Relaxed structures from a DFT study of atomic Cl adsorbed on Ni/Si-terminated NiSi(111) precovered with 2.6 H per nm²

They can include metastable forms and reference structures, such as a clean host or a free molecule. Learned potentials proposed many of the starting structures, and made any amorphous part.

A slab (ClH3Ni42Si48), relaxed in rev-vdW-DF2 with the first 51 atoms held:
94
Lattice="12.2077 0 0 -3.6401 9.4845 0 0 0 22.5" pbc="T T F"
Si 10.925 0.632 6
Si 5.643 3.794 6
Si 0.36 6.955 6
Ni 10.224 2.833 6.214
Ni 4.942 5.995 6.214
Ni -0.341 9.156 6.214
Si 5.426 0.475 6.349
Si 0.144 3.637 6.349
Si 7.069 6.798 6.349
Si 1.746 1.488 6.425
Si 8.671 4.65 6.425
Si 3.389 7.811 6.425
Ni 3.874 2.291 6.56
Ni -1.409 5.453 6.56
Ni 5.516 8.614 6.56
Si 8.455 1.331 6.774
Si 3.172 4.492 6.774
Si -2.11 7.654 6.774
Ni 6.365 2.25 7.511
Ni 1.083 5.412 7.511
Ni 8.008 8.573 7.511
Ni -0.119 1.743 7.78
Ni 6.806 4.905 7.78
Ni 1.523 8.066 7.78
Si 9.998 2.662 8.517
Si 4.716 5.824 8.517
Si -0.567 8.985 8.517
Ni 2.372 1.702 8.731
Ni 9.297 4.863 8.731
Ni 4.015 8.025 8.731
Si 6.102 0.357 8.942
Si 4.499 2.505 8.866
Si 0.82 3.518 8.942
Si -0.783 5.667 8.866
Si 7.745 6.68 8.942
Si 6.142 8.828 8.866
Ni 8.229 1.16 9.077
Ni 2.947 4.321 9.077
Ni -2.336 7.483 9.077
Si 0.603 0.2 9.291
Si 7.528 3.361 9.291
Si 2.246 6.522 9.291
Ni 10.721 1.119 10.028
Ni 5.438 4.28 10.028
Ni 0.156 7.441 10.028
Ni 4.236 0.612 10.297
Ni -1.046 3.773 10.297
Ni 5.879 6.934 10.297
Si 2.147 1.531 11.033
Si 9.072 4.692 11.033
Si 3.789 7.854 11.033
Ni 6.707 0.57 11.248
Ni 1.433 3.735 11.248
Ni 8.338 6.893 11.285
Si 8.852 1.351 11.435
Si 3.583 4.52 11.424
Si -1.71 7.667 11.429
Si 6.801 8.713 11.43
Si 5.171 2.382 11.472
Ni 7.312 3.155 11.546
Si -0.115 5.547 11.469
Ni 0.395 0.012 11.579
Ni 2.027 6.332 11.582
Si -0.296 2.224 11.744
Si 6.593 5.367 11.777
Si 1.338 8.543 11.76
Ni 4.468 6.31 12.613
Ni -0.772 9.455 12.573
Ni 9.747 3.091 12.67
Ni 3.284 2.611 12.831
Ni -2.009 5.758 12.837
Ni 4.926 8.963 12.825
Si 1.252 3.437 13.649
Ni 7.425 8.794 13.619
Si 6.535 0.263 13.659
Ni 5.77 2.526 13.68
Ni 0.442 5.657 13.685
Si 8.163 6.548 13.669
Si 7.839 3.449 13.847
Ni -0.43 1.805 13.892
Ni 1.147 8.16 13.921
Si 0.975 0.002 13.952
Si 4.188 4.354 14.005
Ni 6.335 5.093 13.962
Si 2.559 6.369 13.954
Si -1.044 7.517 13.996
Si 9.598 1.116 14.098
Si 4.168 0.953 14.267
Si -1.127 4.079 14.285
Si 5.781 7.357 14.258
H 9.03 1.333 15.476
H 3.767 0.959 15.718
H -1.498 4.083 15.744
Cl 5.277 7.411 16.293

A slab (ClH3Ni42Si48), relaxed in rev-vdW-DF2 with the first 51 atoms held:
94
Lattice="12.2077 0 0 -3.6401 9.4845 0 0 0 22.5" pbc="T T F"
Si 10.925 0.632 6
Si 5.643 3.794 6
Si 0.36 6.955 6
Ni 10.224 2.833 6.214
Ni 4.942 5.995 6.214
Ni -0.341 9.156 6.214
Si 5.426 0.475 6.349
Si 0.144 3.637 6.349
Si 7.069 6.798 6.349
Si 1.746 1.488 6.425
Si 8.671 4.65 6.425
Si 3.389 7.811 6.425
Ni 3.874 2.291 6.56
Ni -1.409 5.453 6.56
Ni 5.516 8.614 6.56
Si 8.455 1.331 6.774
Si 3.172 4.492 6.774
Si -2.11 7.654 6.774
Ni 6.365 2.25 7.511
Ni 1.083 5.412 7.511
Ni 8.008 8.573 7.511
Ni -0.119 1.743 7.78
Ni 6.806 4.905 7.78
Ni 1.523 8.066 7.78
Si 9.998 2.662 8.517
Si 4.716 5.824 8.517
Si -0.567 8.985 8.517
Ni 2.372 1.702 8.731
Ni 9.297 4.863 8.731
Ni 4.015 8.025 8.731
Si 6.102 0.357 8.942
Si 4.499 2.505 8.866
Si 0.82 3.518 8.942
Si -0.783 5.667 8.866
Si 7.745 6.68 8.942
Si 6.142 8.828 8.866
Ni 8.229 1.16 9.077
Ni 2.947 4.321 9.077
Ni -2.336 7.483 9.077
Si 0.603 0.2 9.291
Si 7.528 3.361 9.291
Si 2.246 6.522 9.291
Ni 10.721 1.119 10.028
Ni 5.438 4.28 10.028
Ni 0.156 7.441 10.028
Ni 4.236 0.612 10.297
Ni -1.046 3.773 10.297
Ni 5.879 6.934 10.297
Si 2.147 1.531 11.033
Si 9.072 4.692 11.033
Si 3.789 7.854 11.033
Ni 1.434 3.736 11.244
Ni 6.705 0.571 11.252
Ni 8.337 6.893 11.291
Si 8.852 1.352 11.434
Si 3.584 4.521 11.426
Si -1.71 7.666 11.429
Si 6.802 8.713 11.423
Si 5.17 2.386 11.469
Ni 7.313 3.159 11.547
Si -0.116 5.546 11.474
Ni 0.393 0.009 11.578
Ni 2.029 6.329 11.579
Si -0.292 2.224 11.74
Si 6.591 5.368 11.777
Si 1.335 8.54 11.765
Ni 4.469 6.312 12.608
Ni -0.776 9.456 12.582
Ni 9.753 3.09 12.67
Ni 3.284 2.618 12.835
Ni -2.016 5.759 12.841
Ni 4.933 8.956 12.812
Si 1.254 3.446 13.65
Ni 7.415 8.787 13.611
Si 6.556 0.247 13.657
Ni 5.782 2.519 13.676
Ni 0.445 5.668 13.691
Si 8.139 6.549 13.677
Si 7.851 3.456 13.848
Ni -0.423 1.803 13.889
Ni 1.133 8.183 13.933
Si 4.19 4.365 14.009
Ni 6.335 5.08 13.958
Si 2.565 6.405 13.952
Si -1.059 7.516 13.996
Si -2.682 9.463 13.952
Si 9.605 1.105 14.092
Si 4.187 0.969 14.237
Si -1.121 4.08 14.285
Si 5.75 7.354 14.292
H 9.03 1.325 15.468
H -1.49 4.079 15.743
H 5.338 7.422 15.739
Cl 3.679 0.996 16.273

A slab (ClH3Ni42Si48), relaxed in rev-vdW-DF2 with the first 51 atoms held:
94
Lattice="12.2077 0 0 -3.6401 9.4845 0 0 0 22.5" pbc="T T F"
Si 10.925 0.632 6
Si 5.643 3.794 6
Si 0.36 6.955 6
Ni 10.224 2.833 6.214
Ni 4.942 5.995 6.214
Ni -0.341 9.156 6.214
Si 5.426 0.475 6.349
Si 0.144 3.637 6.349
Si 7.069 6.798 6.349
Si 1.746 1.488 6.425
Si 8.671 4.65 6.425
Si 3.389 7.811 6.425
Ni 3.874 2.291 6.56
Ni -1.409 5.453 6.56
Ni 5.516 8.614 6.56
Si 8.455 1.331 6.774
Si 3.172 4.492 6.774
Si -2.11 7.654 6.774
Ni 6.365 2.25 7.511
Ni 1.083 5.412 7.511
Ni 8.008 8.573 7.511
Ni -0.119 1.743 7.78
Ni 6.806 4.905 7.78
Ni 1.523 8.066 7.78
Si 9.998 2.662 8.517
Si 4.716 5.824 8.517
Si -0.567 8.985 8.517
Ni 2.372 1.702 8.731
Ni 9.297 4.863 8.731
Ni 4.015 8.025 8.731
Si 6.102 0.357 8.942
Si 4.499 2.505 8.866
Si 0.82 3.518 8.942
Si -0.783 5.667 8.866
Si 7.745 6.68 8.942
Si 6.142 8.828 8.866
Ni 8.229 1.16 9.077
Ni 2.947 4.321 9.077
Ni -2.336 7.483 9.077
Si 0.603 0.2 9.291
Si 7.528 3.361 9.291
Si 2.246 6.522 9.291
Ni 10.721 1.119 10.028
Ni 5.438 4.28 10.028
Ni 0.156 7.441 10.028
Ni 4.236 0.612 10.297
Ni -1.046 3.773 10.297
Ni 5.879 6.934 10.297
Si 2.147 1.531 11.033
Si 9.072 4.692 11.033
Si 3.789 7.854 11.033
Ni 6.715 0.575 11.217
Ni 1.428 3.744 11.292
Ni 8.348 6.89 11.26
Si 8.855 1.348 11.427
Si 3.579 4.526 11.435
Si -0.111 5.554 11.42
Si -1.714 7.686 11.421
Si 5.164 2.385 11.459
Si 6.801 8.707 11.471
Ni 0.379 0.013 11.575
Ni 7.304 3.175 11.587
Ni 2.035 6.37 11.638
Si -0.317 2.218 11.762
Si 6.595 5.383 11.768
Si 1.33 8.561 11.77
Ni 9.776 3.131 12.566
Ni 4.476 6.304 12.627
Ni -0.796 9.46 12.601
Ni 3.279 2.601 12.82
Ni -1.997 5.767 12.812
Ni 4.903 8.936 12.841
Si 6.552 0.367 13.587
Ni 0.438 5.594 13.622
Ni 5.737 2.528 13.684
Si 1.223 3.36 13.677
Si 8.173 6.58 13.656
Ni 7.395 8.82 13.67
Si 0.952 0.059 13.937
Ni -0.517 1.816 13.924
Si 7.887 3.203 13.949
Ni 6.446 4.995 13.931
Ni 1.182 8.131 13.926
Si 9.495 1.201 14.015
Si 4.256 4.324 14.024
Si -1.031 7.489 13.97
Si 2.575 6.069 14.054
Si 4.158 0.947 14.268
Si -1.165 4.087 14.268
Si 5.81 7.279 14.272
H 3.801 0.952 15.729
H -1.585 4.126 15.711
H 5.494 7.291 15.739
Cl 2.466 7.335 15.871

A slab (ClH3Ni42Si48), relaxed in rev-vdW-DF2 with the first 51 atoms held:
94
Lattice="12.2077 0 0 -3.6401 9.4845 0 0 0 22.5" pbc="T T F"
Si 10.925 0.632 6
Si 5.643 3.794 6
Si 0.36 6.955 6
Ni 10.224 2.833 6.214
Ni 4.942 5.995 6.214
Ni -0.341 9.156 6.214
Si 5.426 0.475 6.349
Si 0.144 3.637 6.349
Si 7.069 6.798 6.349
Si 1.746 1.488 6.425
Si 8.671 4.65 6.425
Si 3.389 7.811 6.425
Ni 3.874 2.291 6.56
Ni -1.409 5.453 6.56
Ni 5.516 8.614 6.56
Si 8.455 1.331 6.774
Si 3.172 4.492 6.774
Si -2.11 7.654 6.774
Ni 6.365 2.25 7.511
Ni 1.083 5.412 7.511
Ni 8.008 8.573 7.511
Ni -0.119 1.743 7.78
Ni 6.806 4.905 7.78
Ni 1.523 8.066 7.78
Si 9.998 2.662 8.517
Si 4.716 5.824 8.517
Si -0.567 8.985 8.517
Ni 2.372 1.702 8.731
Ni 9.297 4.863 8.731
Ni 4.015 8.025 8.731
Si 6.102 0.357 8.942
Si 4.499 2.505 8.866
Si 0.82 3.518 8.942
Si -0.783 5.667 8.866
Si 7.745 6.68 8.942
Si 6.142 8.828 8.866
Ni 8.229 1.16 9.077
Ni 2.947 4.321 9.077
Ni -2.336 7.483 9.077
Si 0.603 0.2 9.291
Si 7.528 3.361 9.291
Si 2.246 6.522 9.291
Ni 10.721 1.119 10.028
Ni 5.438 4.28 10.028
Ni 0.156 7.441 10.028
Ni 4.236 0.612 10.297
Ni -1.046 3.773 10.297
Ni 5.879 6.934 10.297
Si 2.147 1.531 11.033
Si 9.072 4.692 11.033
Si 3.789 7.854 11.033
Ni 6.707 0.571 11.238
Ni 1.425 3.731 11.276
Ni 8.347 6.893 11.269
Si 8.854 1.349 11.422
Si 3.575 4.514 11.424
Si -0.12 5.549 11.437
Si -1.71 7.684 11.428
Si 5.159 2.386 11.467
Si 6.799 8.711 11.466
Ni 0.381 0.013 11.581
Ni 7.303 3.167 11.585
Ni 2.025 6.355 11.62
Si -0.319 2.216 11.762
Si 6.606 5.379 11.77
Si 1.333 8.551 11.761
Ni 9.775 3.132 12.568
Ni 4.486 6.294 12.589
Ni -0.771 9.459 12.586
Ni 3.271 2.617 12.835
Ni -2.001 5.776 12.821
Ni 4.901 8.949 12.837
Si 6.54 0.356 13.623
Ni 0.419 5.613 13.645
Ni 5.731 2.53 13.689
Si 1.216 3.374 13.67
Si 8.176 6.567 13.664
Ni 7.387 8.81 13.671
Si 0.956 0.026 13.94
Ni -0.508 1.806 13.923
Si 7.878 3.224 13.943
Ni 6.426 5.012 13.94
Ni 1.192 8.118 13.942
Si 9.5 1.211 14.015
Si 4.239 4.35 14.028
Si 2.554 6.157 13.963
Si -1.033 7.512 14.003
Si 5.791 7.285 14.237
Si 4.149 0.948 14.274
Si -1.169 4.084 14.271
H 2.493 7.576 14.826
H 3.769 0.95 15.729
H 10.621 4.107 15.716
Cl 5.289 7.333 16.275

A slab (H3Ni42Si48), relaxed in rev-vdW-DF2 with the first 51 atoms held:
93
Lattice="12.2077 0 0 -3.6401 9.4845 0 0 0 22.5" pbc="T T F"
Si 10.925 0.632 6
Si 5.643 3.794 6
Si 0.36 6.955 6
Ni 10.224 2.833 6.214
Ni 4.942 5.995 6.214
Ni -0.341 9.156 6.214
Si 5.426 0.475 6.349
Si 0.144 3.637 6.349
Si 7.069 6.798 6.349
Si 1.746 1.488 6.425
Si 8.671 4.65 6.425
Si 3.389 7.811 6.425
Ni 3.874 2.291 6.56
Ni -1.409 5.453 6.56
Ni 5.516 8.614 6.56
Si 8.455 1.331 6.774
Si 3.172 4.492 6.774
Si -2.11 7.654 6.774
Ni 6.365 2.25 7.511
Ni 1.083 5.412 7.511
Ni 8.008 8.573 7.511
Ni -0.119 1.743 7.78
Ni 6.806 4.905 7.78
Ni 1.523 8.066 7.78
Si 9.998 2.662 8.517
Si 4.716 5.824 8.517
Si -0.567 8.985 8.517
Ni 2.372 1.702 8.731
Ni 9.297 4.863 8.731
Ni 4.015 8.025 8.731
Si 6.102 0.357 8.942
Si 4.499 2.505 8.866
Si 0.82 3.518 8.942
Si -0.783 5.667 8.866
Si 7.745 6.68 8.942
Si 6.142 8.828 8.866
Ni 8.229 1.16 9.077
Ni 2.947 4.321 9.077
Ni -2.336 7.483 9.077
Si 0.603 0.2 9.291
Si 7.528 3.361 9.291
Si 2.246 6.522 9.291
Ni 10.721 1.119 10.028
Ni 5.438 4.28 10.028
Ni 0.156 7.441 10.028
Ni 4.236 0.612 10.297
Ni -1.046 3.773 10.297
Ni 5.879 6.934 10.297
Si 2.147 1.531 11.033
Si 9.072 4.692 11.033
Si 3.789 7.854 11.033
Ni 6.707 0.572 11.248
Ni 1.432 3.734 11.246
Ni 8.358 6.878 11.24
Si 8.852 1.346 11.437
Si 3.578 4.515 11.414
Si -1.707 7.675 11.425
Si 5.168 2.381 11.476
Ni 7.309 3.157 11.547
Si -0.118 5.547 11.461
Si 6.805 8.695 11.469
Ni 0.392 0.012 11.58
Ni 2.02 6.334 11.577
Si -0.299 2.224 11.745
Si 6.591 5.377 11.802
Si 1.339 8.547 11.76
Ni 4.475 6.311 12.555
Ni -0.775 9.461 12.576
Ni 9.735 3.097 12.67
Ni 3.282 2.625 12.835
Ni -2.004 5.768 12.832
Ni 4.919 8.965 12.864
Si 1.243 3.439 13.647
Si 8.19 6.58 13.636
Si 6.524 0.293 13.659
Ni 5.755 2.549 13.687
Ni 0.438 5.661 13.677
Ni 7.417 8.825 13.671
Si 7.826 3.474 13.842
Ni -0.441 1.818 13.895
Si 2.563 6.347 13.937
Ni 1.157 8.161 13.922
Si 0.979 0.025 13.957
Si 4.187 4.383 14.019
Ni 6.335 5.127 14.015
Si -1.041 7.528 13.997
Si 9.582 1.149 14.113
Si 5.828 7.321 14.221
Si 4.159 0.959 14.268
Si -1.132 4.087 14.283
H 9.013 1.385 15.488
H 3.759 0.966 15.719
H -1.509 4.105 15.741
